Computed values

Crystal	Case	Functional	Remark	Electron-impact ionization rate coefficient (Maxwellian electrons, kT = 2 eV) [m³/s]	Electron-impact ionization rate coefficient (Maxwellian electrons, kT = 3 eV) [m³/s]	Electron-impact ionization rate coefficient (Maxwellian electrons, kT = 5 eV) [m³/s]	Electron-impact ionization rate coefficient (Maxwellian electrons, kT = 10 eV) [m³/s]
gaseous P(OH)	name: hydroxophosphorus	binary-encounter-Bethe (BEB) theory on Hartree-Fock orbitals with an ωB97M-V threshold	not checked against measurements	2.8e-16	1.7e-15	9.1e-15	4.1e-14
gaseous GeCl3(OPh)	name: trichloro(phenoxy)germane	binary-encounter-Bethe (BEB) theory on Hartree-Fock orbitals with an ωB97M-V threshold	not checked against measurements	5.3e-16	4.3e-15	2.9e-14	1.6e-13
gaseous SiCl(OH)3	name: chlorotrihydroxysilane	binary-encounter-Bethe (BEB) theory on Hartree-Fock orbitals with an ωB97M-V threshold	not checked against measurements	1e-16	1.1e-15	9.3e-15	5.8e-14
gaseous SiFI3	name: fluorotriiodosilane	binary-encounter-Bethe (BEB) theory on Hartree-Fock orbitals with an ωB97M-V threshold	not checked against measurements	7e-16	5.5e-15	3.3e-14	1.5e-13
gaseous Rh(OMe)3	name: trimethoxorhodium	binary-encounter-Bethe (BEB) theory on Hartree-Fock orbitals with an ωB97M-V threshold	not checked against measurements; Hartree-Fock's electronic state may differ from DFT's	3.1e-16	2.5e-15	1.8e-14	1e-13
gaseous MoS3	name: molybdenum trisulfide	binary-encounter-Bethe (BEB) theory on Hartree-Fock orbitals with an ωB97M-V threshold	not checked against measurements; Hartree-Fock's electronic state may differ from DFT's	7e-16	5.1e-15	2.9e-14	1.3e-13
gaseous Li(OH)	name: hydroxolithium	binary-encounter-Bethe (BEB) theory on Hartree-Fock orbitals with an ωB97M-V threshold	not checked against measurements	2.8e-16	1.7e-15	8.8e-15	3.7e-14
gaseous MoO(OMe)	name: methoxooxomolybdenum	binary-encounter-Bethe (BEB) theory on Hartree-Fock orbitals with an ωB97M-V threshold	not checked against measurements; Hartree-Fock's electronic state may differ from DFT's	3.7e-16	2.3e-15	1.3e-14	6.7e-14
gaseous Si(O)Me2	name: dimethyloxosilicon	binary-encounter-Bethe (BEB) theory on Hartree-Fock orbitals with an ωB97M-V threshold	not checked against measurements	1.7e-16	1.5e-15	1.1e-14	6.3e-14
gaseous RhCp(C2Me2)	name: (2-butyne)(cyclopentadienyl)rhodium	binary-encounter-Bethe (BEB) theory on Hartree-Fock orbitals with an ωB97M-V threshold	not checked against measurements; Hartree-Fock's electronic state may differ from DFT's	1.1e-15	7.2e-15	3.9e-14	1.9e-13
gaseous FeCpH	name: (cyclopentadienyl)hydridoiron	binary-encounter-Bethe (BEB) theory on Hartree-Fock orbitals with an ωB97M-V threshold	not checked against measurements; Hartree-Fock's electronic state may differ from DFT's	6.4e-16	4.1e-15	2.2e-14	1e-13
gaseous CHCl2Br	name: bromodichloromethane	binary-encounter-Bethe (BEB) theory on Hartree-Fock orbitals with an ωB97M-V threshold	not checked against measurements	2.2e-16	2.1e-15	1.5e-14	8.2e-14
gaseous GaCl3(thf)	name: trichloro(tetrahydrofuran)gallium	binary-encounter-Bethe (BEB) theory on Hartree-Fock orbitals with an ωB97M-V threshold	not checked against measurements	2.9e-16	3e-15	2.4e-14	1.4e-13
gaseous BH3(py)	name: trihydrido(pyridine)boron	binary-encounter-Bethe (BEB) theory on Hartree-Fock orbitals with an ωB97M-V threshold	not checked against measurements	3.7e-16	3e-15	1.9e-14	1e-13
gaseous Ga(NMe2)	name: (dimethylamido)gallium	binary-encounter-Bethe (BEB) theory on Hartree-Fock orbitals with an ωB97M-V threshold	not checked against measurements	7.5e-16	4.2e-15	2.1e-14	8.9e-14
gaseous MoMeF4	name: tetrafluoro(methyl)molybdenum	binary-encounter-Bethe (BEB) theory on Hartree-Fock orbitals with an ωB97M-V threshold	not checked against measurements; Hartree-Fock's electronic state may differ from DFT's	5.5e-17	5.8e-16	5.4e-15	4.1e-14